DFT results

Ti6CoAu (I4/mmm)
functional: SevenNet-l3i5 (machine-learned potential)
remark: doubtful: it relaxed to a cell whose proportions differ from the given one's by over 8%
lowest q = 0 optical phonon frequency ν$_{opt}$ (minus sign if imaginary): 47.31 cm-1